Computed values

compound & space group & system & method & remark & result \\
\hline
MgSiO3 in non-crystalline form & - & one Kr atom, deepest energy well in a single cell, centered 2.61 Å from the closest atom of the undisturbed matrix, with a closest contact of 2.64 Å between Kr and Mg & r²SCAN+rVV10 & not checked against measurements; a learned potential made the glass; bonds of the glass change & gas insertion energy E_ins (w.r.t. the free gas, negative for binding) 0.64 eV; ZPE correction to the solution energy 0.02 eV \\
hydroxylated β-Ga2O3(010), with 5.8 terminal OH and 5.8 bridging OH per nm² & - & surface O atom (bonded to H and Ga, and to Ga of the adsorbate; 0.3 Å below the adsorbate-free surface's top heavy atom) beside the adsorbed product of the step O-GaEt2* + N2O → O-GaEt(OEt)* + N2 (earlier: GaEt3 binds at O-H and loses Et as C2H6), coverage 0.73 per nm² & HSE06 ΔSCF on r²SCAN+rVV10 geometries & its lab check passed, but had no case like this; the product may have lower forms & O 1s core ionization energy (relative to the vacuum level of the surface with no adsorbate, calibrated using one experimental peak) 537.85 eV; O 1s chemical shift referenced to the substrate's own O 1s line 2.10 eV \\
non-centrosymmetric orthorhombic Pca21 Hf0.5Zr0.5O2 with Se on 6.25% of the anion positions & - & at zero stress, single quasirandom Hf16Zr16O60Se4 supercell without domain walls, tensor axes: 1 long axis, 3 along P (P = 0 in fluorite) & DFT-PBEsol & not checked against measurements & stress-form piezoelectric constant (e33) -0.90 C m⁻²; stress-form piezoelectric constant (e31) -1.17 C m⁻²; stress-form piezoelectric constant (e32) -2.54 C m⁻²; stress-form piezoelectric constant (e15) -0.27 C m⁻²; stress-form piezoelectric constant (e24) 0.60 C m⁻² \\
subsurface H migration toward the (100) surface of Rh & - & surface coverage of 10.4 H atoms per nm², 6 per supercell, most weakly adsorbed atom going from its most favorable site no deeper than 2.15 Å to its most favorable surface site, the rest left on the surface & BEEF-vdW on rescaled rev-vdW-DF2 geometries & not checked against measurements; the saddle leads to a state with another adatom moved; not the effective barrier, as the route passes a lower minimum that would trap the atom & E_TS − E_IS without zero-point energy 0.16 eV \\
pristine (111) facet of Ni & - & ordered monolayer of the amine C4H11N (R-NH2 → RNH2*, R = butyl), 5.5 × 10¹⁴ molecules/cm², 2 per cell & r²SCAN+rVV10 on rev-vdW-DF2 geometries & this kind of calculation missed its lab check; such changes were mostly too negative & work function difference (coated minus uncoated) -3.24 eV \\
a Se vacancy with added Cl near the interface of amorphous HfO2 on monolayer WSe2 & - & 1.6 Å into the monolayer WSe2 from interface 1 & TASK & one site in one model; its depth differs with its charge; the same calculation in HSE06 missed its lab check & E_t − E_V (+1/-1, ML WSe2) 1.07 eV; E_t − E_V (-1/-2, ML WSe2) 1.27 eV \\
α-cristobalite SiO2(101) slab bearing 4.9 single silanols (≡Si-OH) per square nanometer of surface & - & band of the umbrella of CH3 bonded to C (mixed with the wag of CH2 bonded to C and N; 8 modes per cell) at the reacting site after the step O-H* + Hf(NEt2)4 → O-Hf(NEt2)3* + HNEt2, in-plane cell area of 1.6 nm² & r²SCAN+rVV10 & such values missed their lab check in r2SCAN+rVV10; the product may have lower forms & mean harmonic wavenumber weighted by IR intensity 1379 cm^-1; vibrational wavenumber in the harmonic approximation with hydrogen exchanged for deuterium 1099 cm^-1 \\
the aqueous cleavage of the Zr-O bond of Zr(OH)F2-OZr(OH)3 (a cluster model of ZrO2) by HF & - & 3 further explicit waters, etchant at 1 mol/L, a path on which the metal first binds the new group & LC-ωPBE-D3(BJ)/SMD//B3LYP-D4 & this method missed its lab check; includes the metal's uptake of water; the metal may hold too few waters; forms with a further bridge, which can be much lower, were left out & Gibbs free energy of the product complex relative to the separated reactants at 25 °C -103.1 kJ mol⁻¹ \\
Ta2N & P-31m, no. 162 & B interstitial, most stable site, B taken from α-rhombohedral B & RPBE on rescaled r²SCAN geometries & not checked against measurements; the lowest interstitial has a host atom off its site, which may take a high barrier to reach; in the undisturbed crystal it would dissolve less, bind to vacancies more strongly and perhaps move faster & solution energy without ZPE correction 0.17 eV \\
wurtzite BeO & - & Ta interstitial & DFT-HSE06 & a lower state may be missing; spin-orbit coupling matters here, and is left out; less sure for a partly filled d or f shell; the host's gap may be too narrow; the guest may have taken a host atom's site; this method missed its lab check & (3+/4+) charge transition level above the VBM 2.76 eV; (3+/4+) charge transition level below the CBM 6.80 eV; (-/+) charge transition level above the VBM 6.83 eV; (-/+) charge transition level below the CBM 2.74 eV \\
hexagonal BN & - & N on the B site adjacent to a Mg-on-B substitution, at the measured lattice, charge +2, C1 symmetry, atom: the defect's N, with 3 N as neighbours & DFT-HSE06 & - & Einstein wavenumber ν̃_E in the stiffest direction with the remaining atoms held fixed 1230 cm^-1 \\
diamond cubic Si & Fd-3m & N on Si's site next to Se on Si's site, charge 0, spin 1/2, about C3v symmetry, nucleus: Si with 4 Si at 2.36 Å, 5.88 Å from the atom with the most spin, mean of 6 alike & DFT-HSE06 & the cell is far too small for this state; sensitive to the k-mesh; the isotropic part lacks core polarization & isotropic part of the ²⁹Si hyperfine tensor -15.7 MHz; ²⁹Si anisotropic hyperfine parameter b (with A∥ = a + 2b) -0.40 MHz \\
theta-Al2O3 & - & O vacancy defect adjacent to a Ga-on-Al substitution, charge -1, spin 1/2, on the Al site with 4 O at a mean 1.77 Å and the O site with 3 Al at a mean 1.79 Å, about C1 symmetry, nucleus: O with 3 Al at 1.75 to 1.89 Å, 1.89 Å from the atom with the most spin & DFT-HSE06 & - & ¹⁷O principal hyperfine coupling constant (smallest in magnitude) -48.4 MHz; ¹⁷O principal hyperfine coupling constant (middle by magnitude) -48.4 MHz; ¹⁷O A-tensor eigenvalue of largest magnitude -68.2 MHz; core spin-polarisation contribution to A_iso(¹⁷O) 4.41 MHz \\
the gas-phase protolysis SiF(OCH3)3 + CH3OH → Si(OCH3)4 + HF & - & - & r²SCAN-D4//ωB97X-D3(BJ) & - & ΔH_rxn at 298 K 39.6 kJ mol⁻¹ \\
Os & P63/mmc, no. 194 & vacancy-mediated Be diffusion, substitutional on the Os site, paired with V_Os & DFT-r2SCAN & this method missed its lab check on differences between solutes & diffusion activation energy at the equilibrium vacancy concentration 5.43 eV; diffusion activation energy at constant vacancy concentration 2.16 eV \\
amorphous In-Ga oxide (In:Ga = 1:5) & - & O atom (bonded to 3 Ga; 2.21 Å from the defect) at an O vacancy with two H 3.9 and 4.1 Å away (charge 0; as two H on metals; the missing O was bonded to 3 Ga; the metals nearest to the vacant site are Ga at 2.1 Å, Ga at 2.1 Å, Ga at 2.8 Å, Ga at 2.9 Å and Ga at 2.9 Å) & LAK on r²SCAN geometries & such values missed their lab check; a learned potential made the glass; includes a lasting rearrangement of the glass & C_Q (e²qQ/h) of ¹⁷O -3.54 MHz \\